DFT results

We ran PBE0-D3(BJ) on r²SCAN+rVV10 geometries on the reaction Si-O + NH3 → Si-NH2 + H-O of one molecule with one Si-O bond in organosilica glass (SiCOH) with equimolar CH3 and Si (model composition Si22C22O33H66) (one 1.65 Å bond screened for low saddle-point and product energies, nearest neighbours 3 O plus 1 C for the attacked Si and 2 Si for the leaving O, whose bond angle is 128°) (remark: the glass is a bond-switching model) and found that its calculated supercell bandgap at the Γ point prior to insertion of the molecule is 7.60 eV, its calculated supercell band gap at Γ with the unreacted molecule nearby is 7.08 eV, its calculated E_g (Γ point, TS) is 7.00 eV and its calculated supercell band gap at Γ in the product state is 7.50 eV.
We ran CCSD(T)//ωB97X-D3(BJ) on gaseous LaCl2I (name: dichloroiodolanthanum) and found that its vertical ionization potential is 9.69 eV.
We ran r²SCAN ΔSCF on HSE06 geometries on an O atom (bonded to 2 Zr at 2.03 to 2.10 Å and 1 Hf at 2.15 Å; 5.8 Å into the orthorhombic Hf0.5Zr0.5O2 from the interface) in a stack of o-phase Hf0.5Zr0.5O2(100) on an amorphous SiO2 layer (remark: atoms' shifts narrowly missed their lab check; one small model of the interface; the alloy is an ordered stand-in) and found that its O 1s BE shift (vs. mean line inside orthorhombic Hf0.5Zr0.5O2) is -0.09 eV.
When SiF4 adsorbed on Co/Si-terminated CoSi2(110) is calculated with detailed balance with unit sticking on rev-vdW-DF2 (remark: this method missed its lab check on binding energies), the desorption rate constant at 200 °C, log10(k/s⁻¹) is 13.0, the desorption rate constant at 300 °C, log10(k/s⁻¹) is 13.2 and the desorption rate constant at 400 °C, log10(k/s⁻¹) is 13.3.
When tricarbonyl(trimethylenemethane)ruthenium adsorbed on a full inhibitor layer of (dimethylamino)trimethylsilane (bound by SiMe3(NMe2) + H* → SiC3H9* + C2H7N; 2.5 per nm²), less one molecule per cell, on amorphous Si2N2O (1.7 NH2/nm², 3.4 OH/nm², 3.4 NH/nm²) (A = 1.18 nm² per cell) is calculated with r²SCAN+rVV10 (remark: not checked against measurements; one patch of a glass that a learned potential made; the slab has a lower form), the E_ads of the molecule (negative = bound) is -0.63 eV.
We ran HSE06 on r²SCAN+rVV10 geometries on zinc blende GaN with Be on 2.08% of the cation sites and O on 2.08% of the anion sites (stress-free, one quasi-random Ga47BeN47O cell) (remark: this method missed its lab check) and found that its calculated band gap E_g (counting any defect levels) is 3.09 eV.
When the isolated neutral Cl–Mn diatomic system (spin-polarized (unrestricted), lowest state found) is calculated with scalar-relativistic r²SCAN, the difference between the numbers of majority- and minority-spin electrons at 0.2 Å is 0.00, the difference between the numbers of majority- and minority-spin electrons at 0.25 Å is 2, the difference between the numbers of majority- and minority-spin electrons at 0.3 Å is 2, the difference between the numbers of majority- and minority-spin electrons at 0.35 Å is 2, the difference between the numbers of majority- and minority-spin electrons at 0.4 Å is 2 and the difference between the numbers of majority- and minority-spin electrons at 0.45 Å is 0.00.
We ran ωB97M-V//ωB97X-D3(BJ) on gaseous acnac (name: the neutral radical of the 4-methylamino-3-penten-2-onato ligand) and found that its C 2p character of the added electron's orbital in the geometry-optimised anion is 51 %, its N 2p character of the added electron's orbital in the geometry-optimised anion is 26 %, its O 2p character of the added electron's orbital in the geometry-optimised anion is 19 % and its RMS orbital radius of the additional electron in the relaxed negative ion is 2.0 Å.
When the wurtzite phase of bulk Al0.67Sc0.33N (ordered alloy with zigzag chains of the rarer cation, at -1% biaxial strain in its (0001) plane) is calculated with PBEsol on r²SCAN+rVV10 geometries (remark: not checked against measurements), the optical permittivity normal to (0001) is 5.65.
When perovskite CaZrO3 ((110) film at -2% biaxial strain, space group Pnma, pseudocubic axes a ≤ b, single domain at 0 K and fixed strain) is calculated with DFT (PBEsol) (remark: not checked against measurements), the lowest principal static dielectric constant is 30.2, the second-largest principal static dielectric constant is 31.1 and the largest eigenvalue of the static dielectric tensor is 38.5.
We ran r²SCAN+rVV10 on a free-standing (0001) film of 10 cation layers cut from wurtzite (P63mc) AlN (bare) (remark: not checked against measurements) and found that its cation layer 1 effective coordination number (layers numbered from the +P face) is 3.0, its cation layer 2 effective coordination number (layers numbered from the +P face) is 4.0, its cation layer 3 effective coordination number (layers numbered from the +P face) is 4.0, its cation layer 4 effective coordination number (layers numbered from the +P face) is 4.0, its cation layer 5 effective coordination number (layers numbered from the +P face) is 4.0 and its cation layer 6 effective coordination number (layers numbered from the +P face) is 4.0.
When tetragonal (P42/nmc) Hf0.5Zr0.5O2 with Ti on 6.25% of the cation sites (clamped to the polar phase's (111) plane at -3% biaxial strain, in its own lowest orientation, one quasi-random Hf15Zr15Ti2O64 cell) is calculated with HSE06 on r²SCAN+rVV10 geometries (remark: not checked against measurements; the tetragonal cell is distorted, and is tetragonal only on average), the calculated band gap E_g (counting any defect levels) is 4.72 eV.
We ran rev-vdW-DF2 on Mg in place of one Pd atom in the top plane of the Pd(111) surface (remark: this method missed its lab check on pure metals) and found that its Mg-for-Pd substitution energy vs. solid magnesium and palladium is -2.22 eV and its E_segr from a like site at 4.5 Å depth to this site (negative if exothermic) is -0.04 eV.
When a C atom (in C7H11HfO2; bonded to 3 C and Hf) of the adsorbed product of the step O-Hf(MeCp)2(OMe)* + H2O → O-Hf(MeCp)(OH)(OMe)* + MeCpH (earlier: Hf(MeCp)2Me(OMe) binds at O-H and loses Me as CH4) on α-cristobalite SiO2(101) with 4.9 single silanols per nm² (coverage 0.61 per nm²) is calculated with PBEsol ΔSCF on r²SCAN+rVV10 geometries (remark: its lab check passed, but had no case like this; the product may have lower forms), the BE(C 1s) relative to E_vac of the surface prior to adsorption (single-line experimental calibration) is 290.73 eV.
When a Si atom (bonded to 3 O at 1.62 to 1.64 Å and 1 Si at 2.38 Å; 1.4 Å from the defect's centre; 3.7 Å into the amorphous SiO2 from the interface) at an O vacancy (charge 0; 5.1 Å into the amorphous SiO2 from the interface) in a stack of SiO2 layer on the (111) surface of silicon is calculated with r²SCAN ΔSCF on HSE06 geometries (remark: atoms' shifts narrowly missed their lab check; one small model of the interface; the frozen core made Si's shifts 12% too large in test molecules; includes this model's interface dipole), the Si 2p core-level shift relative to the mean binding energy inside defect-free Si is 3.14 eV.
When B incorporated on the Ga sublattice in wurtzite gallium nitride (charge 0, C3v symmetry, local vibrational mode: the 3rd highest of 4, 2-fold degenerate, in a phonon gap) is calculated with RPBE at r²SCAN's lattice (remark: its lab check passed, but had no case like this), the mode frequency (harmonic) is 450 cm⁻¹.
We ran hybrid DFT (HSE06) on dangling bond on a silicon atom with two Si and one O nearest neighbors, in the vicinity of the interface of the Si(001)/SiO2/HfO2 stack (0.5 Å into the Si from interface 4, the lower (001) face of Si against SiO2, total charge 0, reaction: Si-H + NH3 → Si-NH2 + H2) (remark: one path at one site in one model; the products have a lower arrangement; not checked against measurements) and found that its relative energy of the final state (zero = neutral passivated site alone + NH3 gas) is 0.35 eV.
We ran ωB97M-V//ωB97X-D3(BJ) on gaseous IrH2F2 (name: difluorodihydridoiridium) and found that its Ir 5d character of the vertically ionized orbital is 71 %, its F 2p character of the vertically ionized orbital is 29 % and its root-mean-square orbital radius r_rms of the electron removed by vertical ionization is 1.3 Å.
We ran r²SCAN+rVV10 on a surface Ti atom (bonded to 5 N, and to O of the adsorbate; 0.5 Å above the adsorbate-free surface's top heavy atom) beside reacted N2O (split into N2 (on Ti) and O (on Ti)) on bare TiN(100) (coverage 0.86 per nm²) (remark: other products may be lower) and found that its min. Ti-N bond distance is 2.18 Å, its longest Ti–N bond length is 2.63 Å and its Ti(surface)-O(adsorbate) bond distance is 1.64 Å.
We ran DFT (r2SCAN) on ZnO (space group P63mc) doped with 2.6×10²¹ cm⁻³ H (6.25% of the O sublattice) (neutral dopants in a periodic supercell, lattice constants fixed at the undoped r2SCAN values, 3m site symmetry, without SOC) (remark: the same calculation in HSE06 missed its lab check; another form is close in energy, and other methods may prefer it; the Fermi level is uncertain) and found that its Fermi energy E_F above the valence-band maximum (VBM) is 2.772 eV and its increase in the optical absorption threshold energy is 1.769 eV.
We ran optB88-vdW//r²SCAN+rVV10 on the reaction [C2H5O]* + Ru(tmm)(CO)3 → [C2H5O]Ru(tmm)(CO)2* + CO (Ru(tmm)(CO)3 = tricarbonyl(trimethylenemethane)ruthenium) at a full inhibitor layer of ethanol (bound by EtOH + OH* → C2H5O* + H2O; 5.6 per nm²), less one molecule per cell, on model native oxide of Cu: Cu2O(100), bridging OH coverage 5.6 per nm² (A = 1.43 nm² per cell) (remark: not checked against measurements; a higher saddle may lie on the way; a surface atom is drawn up, over an unknown barrier; an unconfirmed saddle) and found that its ΔE‡ relative to the separated reactants is 2.17 eV and its barrier height measured from the adsorbed state is 2.96 eV.
We ran LAK + a wind-force scattering model on a single Ti self-diffusion hop by the vacancy mechanism in titanium disilicide (Cmcm) (hop length 3.53 Å, hop vector (1, 0, 0) in units of the lattice vectors a, b, c) (remark: the same calculation in r2SCAN missed its lab check; its sign is often wrong in transition metals) and found that its electron-wind parameter K = ρZ_wind for I ∥ jump vector, counted negative when the wind drives the atom along the electron flow is -378 μΩ-cm.
We ran ωB97M-V/C-PCM//B3LYP-D4 on HF-mediated Ge–Si bond scission in the SiGe model cluster GeH(SiH3)(OH)-SiH3 in water (3 additional explicit H₂O, etchant at 1 mol L⁻¹, associative reaction path) (remark: this method missed its lab check) and found that its G(reactant complex) − G(separated reactants) at 25 °C is 16.3 kJ/mol, its ΔG(separated reactants → TS1) for Ge-F formation with 4 H transfers at 25 °C is 67.9 kJ/mol, its ΔG(INT) vs. separated reactants (adduct, 25 °C) is 0.8 kJ/mol, its ΔG‡ of TS2 (Ge–Si scission with 2 H transfers, 25 °C) measured from the separated reactants is 164.0 kJ/mol and its ΔG of the product complex vs. separated reactants (25 °C) is -8.0 kJ/mol.
When a Zn atom (neighbours O at 1.95, 2.02, 2.13 and 2.32 Å; H at 1.62 Å; nearest metal Ga at 2.76 Å; 1.62 Å from the defect) at an O vacancy holding one H (charge -1; as H on metal; the missing O was bonded to 2 Ga and 1 Zn; nearest metals Ga at 1.8 Å, Zn at 2.0 Å, Ga at 2.4 Å, Zn at 2.5 Å and Zn at 3.1 Å) in non-crystalline In–Ga–Zn oxide with [In]:[Ga]:[Zn] = 1:3:6 is calculated with DFT (r2SCAN) (remark: such values missed their lab check; a learned potential made the glass; it may ionize in a larger cell; metals trap two of the electrons, and in HSE06 such forms are almost never as stable as charge +1; the sign means little, as η is near 1), the ⁶⁷Zn NMR quadrupolar coupling parameter C_Q is 18.5 MHz and the electric-field-gradient (EFG) asymmetry η is 0.97.
We ran HSE06 on r²SCAN geometries on an O atom (neighbours Zn at 1.91 Å (which has 4 O), Zn at 1.92 Å (4 O), Zn at 2.01 Å (4 O), Zn at 2.02 Å (5 O); 2.46 Å from the defect) at interstitial H (charge 0; as H on metal; nearest metals Zn at 1.8 Å, In at 2.0 Å, Zn at 3.1 Å, In at 3.1 Å and Zn at 3.1 Å) in non-crystalline In–Ga–Zn oxide with [In]:[Ga]:[Zn] = 4:2:3 (remark: a learned potential made the glass; the structure isn't a minimum in HSE06; this form is never the stable one in HSE06) and found that its ¹⁷O isotropic hfcc is -22.6 MHz, its smallest-magnitude ¹⁷O A-tensor principal component is -9.6 MHz, its principal ¹⁷O hyperfine coupling constant of intermediate magnitude is -9.8 MHz and its principal value of A(¹⁷O) with the largest magnitude is -48.3 MHz.
We ran rev-vdW-DF2 on SiC on Ir(111) (remark: this method missed its lab check) and found that its E_f [CH4(g)/SiH4(g)/H2(g) reference] is 0.34 eV.
When the gas-phase proton-transfer reaction RhCl(PF3)2 + HCOOH → Rh(HCOO)(PF3)2 + HCl is calculated with PBE0-D3(BJ)//ωB97X-D3(BJ) (remark: the same calculation in ωB97M-V missed its lab check on activation energies; the saddle lies below the separated products), the ΔH‡(298 K) relative to separated reactants on the singlet surface is -32.6 kJ/mol.
We ran CCSD(T)//ωB97X-D3(BJ) on the gas-phase dissociation RuH → Ru + H (remark: not checked against measurements; an atom's spin-orbit lowering may be too small) and found that its bond dissociation energy (BDE) at 0 K is 2.63 eV.
When an N dangling bond (backed by two Si) near the interface of Si3N4 on the polar faces of GaN (2.7 Å into the amorphous Si3N4 from interface 1, the Ga face, (0001), of GaN against Si3N4, total charge 0, reaction: N• + H2 → N-H + H) is calculated with LC-ωPBE (remark: one path at one site in one model; the bonds that change differ from those named; the released atom ends up bonded, not free; not checked against measurements), the forward barrier height is 0.73 eV, the reverse barrier is 2.36 eV and the reaction energy is -1.63 eV.
We ran hybrid DFT (HSE06) on Au incorporated on the Zn sublattice in wurtzite zinc oxide and found that its upper limit of the stable charge-state range is 1 e and its lowest stable defect charge state is -1 e.
When YCo2Si2 (I4/mmm) is calculated with RPBE (remark: not checked against measurements), the ballistic conductance per unit area across the (001) plane is 0.587 ×10¹⁵ S/m², the ballistic conductance per unit area across the (100) plane is 0.469 ×10¹⁵ S/m², the ballistic conductance per unit area across the (110) plane is 0.464 ×10¹⁵ S/m², the ballistic conductance per unit area across the (101) plane is 0.495 ×10¹⁵ S/m², the ballistic conductance per unit area across the (111) plane is 0.486 ×10¹⁵ S/m² and the direction-averaged specific Sharvin conductance is 0.524 ×10¹⁵ S/m².
When a shorted capacitor of tetragonal (P4mm) KNbO3 (001) between Pd(001) electrodes (16 cation planes thick, ending in NbO2 below and KO above, fcc Pd strained to fit the film, abrupt single-domain model, polarized toward the top interface, reached by spontaneous reversal from the opposite polarity, at the interface that the polarization points toward) is calculated with r²SCAN+rVV10 (remark: not checked against measurements), the height of the first electrode layer above the film's outermost cations is 2.57 Å, the rumpling of the electrode's first atomic plane is 0.38 Å, the area-normalized Bader charge of the adjacent half-electrode is 0.28 e/nm², the mean O Bader charge (outermost O sites of the film) is -1.12 e and the maximum O–cation rumpling at the film's termination (positive for O outward) is 0.08 Å.